Computed values

optB88-vdW gives Cu₃PtGa₄ (space group P4/mmm) (lattice parameters set to Ir₃PtGa₄ values) a DOS within ~0.2 eV of EF of 0.360 states/eV per atom.
DFT (PBEsol) gives Ta₃Ir (space group Pm-3n) a DOS within ~0.2 eV of EF of 0.418 states/eV per atom, a VRH shear modulus G of 132.3 GPa, a modulus of elasticity (Hill average) of 340.0 GPa, a stiffness matrix element C11 of 528.0 GPa, a stiffness matrix element C12 of 131.4 GPa and a stiffness matrix element C44 of 100.4 GPa.
DFT (PBEsol) gives ScTaB2 (space group Amm2) a DOS within ~0.2 eV of EF of 0.470 states/eV per atom, a Fermi-surface average of vF of 4.013 10⁵ m/s, a VRH shear modulus G of 176.2 GPa, a modulus of elasticity (Hill average) of 408.7 GPa, a ħω_p (directional average) of 4.457 eV and a direction-averaged ρλ of 12.16 10⁻¹⁶ Ω m².
HSE06 hybrid DFT predicts that ZrTiAu (space group I4mm) has a DOS within ~0.2 eV of EF of 0.294 states/eV per atom, a Fermi-surface average of vF of 5.538 10⁵ m/s, a VRH shear modulus G of 62.61 GPa, a modulus of elasticity (Hill average) of 163.0 GPa, a stiffness matrix element C11 of 213.1 GPa and a stiffness matrix element C12 of 86.96 GPa.
HSE06 hybrid DFT gives In₃GaN₂SbP (space group Cm) a DOS within ~0.2 eV of EF of 0.058 states/eV per atom.
r2SCAN meta-GGA gives Mo₃WN₂ (space group Pmm2) (+1% axial strain in the [001] direction) a DOS within ~0.2 eV of EF of 0.358 states/eV per atom, an energy difference ΔE with respect to the unstrained lattice of 1.727 meV atom⁻¹ and a uniaxial stress (tension positive) of 4.695 GPa.
rev-vdW-DF2 predicts that Fe₂Ni₃Pt (space group P4/mmm) has a DOS within ~0.2 eV of EF of 1.084 states/eV per atom, a spin polarization near the Fermi level of -51.91 % and a maximum local spin moment of 2.634 Bohr magnetons.
r2SCAN+rVV10 gives TaNbS₂Se₂ (space group P3m1) a DOS within ~0.2 eV of EF of 0.838 states/eV per atom.
HISS predicts that Nb2AuC (space group P63/mmc) has a DOS within ~0.2 eV of EF of 0.441 states/eV per atom.
rSCAN predicts that Ba₂Sb (space group Fm-3m) (lattice parameters set to Ba₂As values) has a DOS within ~0.2 eV of EF of 0.671 states/eV per atom and a Fermi-surface average of vF of 3.726 10⁵ m/s.
DFT (PBEsol) gives Hf₂IrSi₂ (space group Immm) a DOS within ~0.2 eV of EF of 0.530 states/eV per atom, a VRH shear modulus G of 108.6 GPa, a modulus of elasticity (Hill average) of 275.2 GPa, a νH of 0.267, a longitudinal acoustic velocity (polycrystalline average) of 5.218 km s⁻¹ and a shear sound speed (polycrystalline) of 2.943 km s⁻¹.
r2SCAN+rVV10 predicts that HfNi₂Si₃ (space group P-4m2) has a DOS within ~0.2 eV of EF of 0.293 states/eV per atom.